First-principles data

formula	symmetry	method	remark	result
ThN(100) [Fm-3m] on top of SrTiO3(100) [Pm-3m]	-	r2SCAN+rVV10	-	closest atomic contact across the interface 2.49 Å; interface dipole barrier -1.25 eV
CdZnTe2(100) [P-4m2] [zincblende (110)] on top of CsH(100) [Fm-3m], fit 4	-	r2SCAN+rVV10	-	W_sep 0.496 J m⁻²; closest atomic contact across the interface 1.59 Å; interface dipole barrier 1.55 eV
Cs2ZrCl6(111) [Fm-3m] on top of RbLaO2(0001) [R-3m]	-	r2SCAN+rVV10	-	W_sep 0.266 J m⁻²; closest atomic contact across the interface 3.35 Å; interface dipole barrier 1.48 eV
Al0.25Ga0.75As0.4375Sb0.5625/AlAs1−xSbx (x = 0.875) (substrate: Al0.25Ga0.75As0.4375Sb0.5625(001))	-	HSE06 + spin-orbit coupling	-	ΔE_c (AlAs0.125Sb0.875 relative to Al0.25Ga0.75As0.4375Sb0.5625) 0.164 eV; ΔE_v (Al0.25Ga0.75As0.4375Sb0.5625 relative to AlAs0.125Sb0.875) 0.0455 eV; calculated band gap E_g of Al0.25Ga0.75As0.4375Sb0.5625 1.02 eV; calculated band gap E_g of AlAs0.125Sb0.875 1.23 eV
P-3m1 Ge2Sb2Te5(0001) on Pmn21 Cu3AsS4(010)	-	r2SCAN+rVV10 with HSE06 band edges	-	ΔE_v (Ge2Sb2Te5 relative to Cu3AsS4) 0.783 eV; ΔE_c (Ge2Sb2Te5 relative to Cu3AsS4) 0.146 eV
P4mm PbTiO3(210) on Fd-3m Si(100), fit 2	-	r2SCAN+rVV10	-	closest atomic contact across the interface 1.66 Å; interface dipole barrier -0.762 eV
SnSe2(0001) [P-3m1] grown on As2Te3(100) [C2/m]	-	r2SCAN+rVV10 with HSE06 band edges	-	ΔE_v (SnSe2 relative to As2Te3) -1.02 eV; ΔE_c (SnSe2 relative to As2Te3) -0.419 eV
HfPdSn(110) [F-43m] grown on CdSnAs2(110) [I-42d]	-	r2SCAN+rVV10 with HSE06 band edges	-	ΔE_v (HfPdSn relative to CdSnAs2) 0.578 eV
4H-SiC covered by a-Ti0.5Zr0.5O1.45N0.36	-	r2SCAN with hybrid band edges	a learned potential made the glass; this method failed a lab check: barrier for electrons	ΔE_c (Ti0.5Zr0.5O1.45N0.36 relative to 4H-SiC) -0.423 eV
VB(010) [Cmcm] on top of Cu2O(110) [Pn-3m]	-	r2SCAN+rVV10	this method failed a lab check: work of separation	W_sep 4.05 J m⁻²
YB2(11-20) [P6/mmm] on top of WN(10-10) [P-6m2], fit 4	-	r2SCAN+rVV10	-	W_sep 1.95 J m⁻²; closest atomic contact across the interface 1.62 Å; contact potential difference V_CPD -2.03 eV
V2AlC(0001) [P63/mmc] on top of Ag2SO4(001) [Fddd]	-	r2SCAN+rVV10	this method failed a lab check: work of separation	W_sep 2.55 J m⁻²
Co2FeGa(111) [Fm-3m] on a KSmS2(0001) [R-3m] substrate	-	r2SCAN+rVV10 with HSE06 band edges	this method failed a lab check: a barrier's change between two metals on one substrate; 4f levels left out	electron barrier height 0.911 eV; hole barrier height 2.18 eV
MgTiO3(10-14) [R-3] on top of Rb2TeCl6(110) [Fm-3m]	-	r2SCAN+rVV10	-	W_sep 0.369 J m⁻²; closest atomic contact across the interface 2.62 Å; interface dipole barrier 0.681 eV
NaF(100) [Fm-3m] on top of RbHgF3(100) [Pm-3m]	-	r2SCAN+rVV10	-	W_sep 0.760 J m⁻²; closest atomic contact across the interface 2.37 Å; interface dipole barrier -0.359 eV
CuGa3P2Te2	P-4m2	r2SCAN	-	V/N 23.6 Å³/atom
β-(InxGa1−x)2O3 (x = 0.125)/β-(InxGa1−x)2O3 (x = 0.25) (substrate: β-In0.5Ga1.5O3(010))	-	a dielectric-dependent hybrid + spin-orbit coupling	this method failed a lab check: barrier for holes	ΔE_v (β-In0.25Ga1.75O3 relative to β-In0.5Ga1.5O3) -0.0163 eV
La2O3(0001) [P-3m1] on top of Mg2Si(111) [Fm-3m]	-	r2SCAN+rVV10	-	W_sep 0.906 J m⁻²; closest atomic contact across the interface 2.02 Å; interface dipole barrier -0.399 eV
VH2(110) [Fm-3m] on top of KN3(001) [I4/mcm]	-	r2SCAN+rVV10	-	closest atomic contact across the interface 1.75 Å; interface dipole barrier -0.693 eV
CsGeI3(11-20) [R3m] grown on AlSb(110) [F-43m]	-	r2SCAN+rVV10 with HSE06 band edges	-	ΔE_v (CsGeI3 relative to AlSb) -1.00 eV; ΔE_c (CsGeI3 relative to AlSb) -1.49 eV
Li2CeN2(0001) [P-3m1] on top of Tl2O(0001) [R-3m]	-	r2SCAN+rVV10	-	W_sep 0.446 J m⁻²; closest atomic contact across the interface 3.22 Å; interface dipole barrier -1.39 eV
Pnma GeSe(100) on P-3m1 Pr2O3(01-11)	-	r2SCAN+rVV10	-	W_sep 0.631 J m⁻²; closest atomic contact across the interface 1.89 Å; interface dipole barrier 1.13 eV
Al2O3(0001) [R-3c] grown on Sb2Se3(100) [Pnma]	-	r2SCAN+rVV10 with HSE06 band edges	-	ΔE_v (Al2O3 relative to Sb2Se3) -0.903 eV; ΔE_c (Al2O3 relative to Sb2Se3) 5.95 eV
HgCdTe2(100) [P-4m2] [zincblende (110)] grown on BeF2(10-11) [P3121]	-	r2SCAN+rVV10 with HSE06 band edges	-	ΔE_v (HgCdTe2 relative to BeF2) 6.01 eV; ΔE_c (HgCdTe2 relative to BeF2) -4.62 eV